| Crystal | Space group | System | Theory | Remark | Result |
|---|---|---|---|---|---|
| TaSi2 | P6222 | free-standing 0.48 nm diameter [2-1-10] nanowire, 6 atoms per repeat, as Ta2Si4 | PBEsol on rescaled r²SCAN geometries | this method missed its lab check on elements' work functions; partly reconstructed from the ideal cut; counted from a Fermi level inside its gap | electron work function 4.38 eV |
| initially bare NiAl(110), after adsorbing 1.1 S per nm² | - | 0.92 nm² cell | rev-vdW-DF2//r²SCAN+rVV10 | r2SCAN+rVV10 missed its lab check on level shifts | φ 4.95 eV; ΔWF vs. unmodified surface 0.07 eV |
| Rh (rhodium) | Fm-3m | free-standing 0.67 nm thick (110) film, 5 atomic planes, ordered array of 9.8 H adatoms per nm² on the upper surface | PBEsol on rescaled r²SCAN geometries | this method missed its lab check on elements' work functions | mean work function φ (upper and lower surfaces) 4.70 eV |
| Cu | Fm-3m | free-standing 0.76 nm thick (110) film, 6 atomic layers, with 5.5 F atoms/nm² adsorbed in an ordered layer on the top face | PBEsol on rescaled r²SCAN geometries | this method missed its lab check on elements' work functions | mean work function φ (upper and lower surfaces) 5.29 eV |
| fully strained (unrelaxed in-plane) epitaxial Ru layer on Co(0001) | - | 2 ML | r²SCAN+rVV10 | the program warned about an electronic state | E_vac − EF 5.31 eV; min. distance, first deposited layer to substrate cobalt atoms 2.59 Å; average Bader charge of the first-layer atoms -0.03 e; top-layer spin magnetic moment per atom (Hirshfeld, absolute value) 0.09 μ_B; d-band center of the top layer relative to the Fermi level -1.99 eV |
| AlCl* on Al/Sc-terminated Al3Sc(111) | - | supercell area of 1.16 nm² | rev-vdW-DF2 | - | work function at a coverage of 10.3 per nm² 5.29 eV; adsorbate Bader charge, averaged over the adlayer, at 10.3 adsorbates/nm² -0.18 e |
| Au | Fm-3m | free-standing 0.73 nm thick (110) film, 5 atomic layers | RPBE on rescaled r²SCAN geometries | this method missed its lab check on elements' work functions | electron work function 4.83 eV |
| adsorbed OH on the Si-terminated (112) surface of tetragonal MoSi2 | - | supercell area of 1.24 nm² | rev-vdW-DF2 | - | work function at a coverage of 0.8 per nm² 4.57 eV; adsorbate Bader charge, averaged over the adlayer, at 0.8 adsorbates/nm² -0.81 e; work function at a coverage of 3.2 per nm² 4.61 eV; adsorbate Bader charge, averaged over the adlayer, at 3.2 adsorbates/nm² -0.81 e; work function at a coverage of 4.8 per nm² 4.66 eV; adsorbate Bader charge, averaged over the adlayer, at 4.8 adsorbates/nm² -0.81 e |
| adlayer of Cp on Sc/Si-terminated ScSi(010) (axes c < a < b) | - | supercell area of 1.6 nm² | rev-vdW-DF2 | at best metastable in rev-vdW-DF2; a forced packing, past saturation | work function at a coverage of 6.9 per nm² 3.80 eV; adsorbate Bader charge, averaged over the adlayer, at 6.9 adsorbates/nm² -0.35 e |
| C6H6 adlayer on the Mo(111) surface | - | supercell area of 1.55 nm² | rev-vdW-DF2 | - | work function at a coverage of 0.6 per nm² 3.92 eV; adsorbate Bader charge, averaged over the adlayer, at 0.6 adsorbates/nm² -1.10 e; work function at a coverage of 1.3 per nm² 3.67 eV; adsorbate Bader charge, averaged over the adlayer, at 1.3 adsorbates/nm² -1.18 e; work function at a coverage of 1.9 per nm² 3.47 eV; adsorbate Bader charge, averaged over the adlayer, at 1.9 adsorbates/nm² -1.24 e |
| initially bare Ir(111), after adsorbing 11.8 H per nm² | - | 0.76 nm² cell | RPBE//r²SCAN+rVV10 | r2SCAN+rVV10 missed its lab check on level shifts | φ 5.03 eV; ΔWF vs. unmodified surface -0.33 eV |
| Ru (ruthenium) | P63/mmc | free-standing 1.51 nm diameter [2-1-10] nanowire, periodic cell containing 36 atoms | r²SCAN | this method missed its lab check on elements' work functions; magnetic here, unlike the bulk, perhaps spuriously | electron work function 4.73 eV |
| an adlayer of OH on Si-terminated IrSi(011) (axes b < a < c) | - | 1.57 nm² cell | rev-vdW-DF2 | the surface itself rearranges; at best metastable in rev-vdW-DF2 | work function at a coverage of 12.7 per nm² 4.74 eV; adsorbate Bader charge, averaged over the adlayer, at 12.7 adsorbates/nm² -0.73 e |
| fully strained (unrelaxed in-plane) epitaxial Fe layer on Mo(110) | - | 2 ML | r²SCAN+rVV10 | - | E_vac − EF 4.20 eV; min. distance, first deposited layer to substrate molybdenum atoms 2.58 Å; average Bader charge of the first-layer atoms -0.05 e; top-layer spin magnetic moment per atom (Hirshfeld, absolute value) 3.05 μ_B; d-band center of the top layer relative to the Fermi level -1.16 eV |
| one Ti atom on free-standing graphene with a divacancy whose 4 rim atoms each carry one H | - | where it lands, in a periodic sheet of 74 atoms | r²SCAN+rVV10 | - | work function on the side with the atom 3.94 eV |
| an adlayer of CHC on Co/Si-terminated CoSi2(110) | - | 1.21 nm² cell | rev-vdW-DF2 | the surface itself rearranges | work function at a coverage of 13.2 per nm² 3.03 eV; adsorbate Bader charge, averaged over the adlayer, at 13.2 adsorbates/nm² -1.33 e |
| NiSi (nickel monosilicide) | Pnma | free-standing 1 nm diameter [010] nanowire, modeled as a periodic Ni11Si11 cell of 22 atoms | RPBE on rescaled r²SCAN geometries | this method missed its lab check on elements' work functions | electron work function 4.47 eV |
| adlayer of WCp on W(110) | - | supercell area of 1.14 nm² | rev-vdW-DF2 | - | work function at a coverage of 0.9 per nm² 4.51 eV; adsorbate Bader charge, averaged over the adlayer, at 0.9 adsorbates/nm² 0.06 e; work function at a coverage of 3.5 per nm² 3.51 eV; adsorbate Bader charge, averaged over the adlayer, at 3.5 adsorbates/nm² -0.28 e; work function at a coverage of 5.3 per nm² 3.67 eV; adsorbate Bader charge, averaged over the adlayer, at 5.3 adsorbates/nm² -0.35 e |
| CoAl (cobalt aluminide) | Pm-3m | free-standing 0.42 nm diameter [111] nanowire, modeled as a periodic Al3Co3 cell of 6 atoms | RPBE on rescaled PBEsol geometries | this method missed its lab check on elements' work functions | electron work function 4.14 eV |
| pseudomorphic Ag on Pt(100) | - | 3 monolayers | r²SCAN+rVV10 | - | E_vac − EF 4.34 eV; min. distance, first deposited layer to substrate platinum atoms 2.86 Å; average Bader charge of the first-layer atoms 0.13 e; top-layer spin magnetic moment per atom (Hirshfeld, absolute value) 0.00 μ_B; d-band center of the top layer relative to the Fermi level -4.42 eV |
| C6H6* on N/Ti-terminated TiN(100) | - | supercell area of 1.34 nm² | rev-vdW-DF2 | - | work function at a coverage of 3.0 per nm² 2.78 eV; adsorbate Bader charge, averaged over the adlayer, at 3.0 adsorbates/nm² -0.06 e; work function at a coverage of 4.5 per nm² 2.67 eV; adsorbate Bader charge, averaged over the adlayer, at 4.5 adsorbates/nm² -0.03 e |
| Sc adatom on free-standing graphene with a divacancy having 4 edge C atoms substituted by N | - | as adsorbed, periodic sheet model with 70 atoms | r²SCAN+rVV10 | - | work function on the side with the atom 3.02 eV |
| one Co atom on a perfect, vacancy-free 1H-TaS2 ML sheet (freestanding) | - | as adsorbed, periodic sheet model with 48 atoms | rev-vdW-DF2 | - | work function on the side with the atom 5.89 eV |
| Co (cobalt) | Fm-3m | free-standing 0.69 nm thick (100) film, 4-layer slab | RPBE on rescaled PBEsol geometries | this method missed its lab check on elements' work functions | electron work function 4.31 eV |
| lone indium atom on a free-standing one-layer 1H-TaS2 membrane with one missing S atom in the top face | - | where the adatom comes to rest from above, 2D periodic sheet model with 47 atoms | rev-vdW-DF2 | - | work function on the side with the atom 5.34 eV |
| clean Al(100) | - | 1.27 nm² supercell | r²SCAN+rVV10 | - | φ 4.42 eV |
| Ru adlayer on the Al-terminated RuAl(100) surface | - | supercell area of 1.07 nm² | rev-vdW-DF2 | - | work function at a coverage of 0.9 per nm² 3.56 eV; adsorbate Bader charge, averaged over the adlayer, at 0.9 adsorbates/nm² -1.99 e |
| Ru2Si | Pnma | free-standing 0.43 nm diameter [100] nanowire, modeled as a periodic Ru4Si2 cell of 6 atoms | PBEsol on rescaled r²SCAN geometries | this method missed its lab check on elements' work functions | electron work function 4.55 eV |
| Os (osmium) | P63/mmc | free-standing 1.73 nm thick (0001) film, 8-layer slab | r²SCAN | this method missed its lab check on elements' work functions | electron work function 5.35 eV |
| N(CH3)2 on CsCl-type RuSi(110) with mixed Ru/Si termination | - | supercell area of 0.97 nm² | rev-vdW-DF2 | - | work function at a coverage of 4.1 per nm² 2.95 eV; adsorbate Bader charge, averaged over the adlayer, at 4.1 adsorbates/nm² -0.67 e; work function at a coverage of 5.1 per nm² 3.53 eV; adsorbate Bader charge, averaged over the adlayer, at 5.1 adsorbates/nm² -0.70 e |
| pseudomorphic W on Nb(100) | - | 1 monolayer | r²SCAN+rVV10 | - | E_vac − EF 3.98 eV; min. distance, first deposited layer to substrate niobium atoms 2.66 Å; average Bader charge of the first-layer atoms -0.56 e; top-layer spin magnetic moment per atom (Hirshfeld, absolute value) 0.68 μ_B; d-band center of the top layer relative to the Fermi level 0.32 eV |
| NO adlayer on the Mo/N-terminated β-Mo2N(001) surface | - | supercell area of 1.08 nm² | rev-vdW-DF2 | - | work function at a coverage of 0.9 per nm² 4.42 eV; adsorbate Bader charge, averaged over the adlayer, at 0.9 adsorbates/nm² -1.28 e; work function at a coverage of 1.9 per nm² 4.71 eV; adsorbate Bader charge, averaged over the adlayer, at 1.9 adsorbates/nm² -1.26 e; work function at a coverage of 2.8 per nm² 4.99 eV; adsorbate Bader charge, averaged over the adlayer, at 2.8 adsorbates/nm² -1.24 e |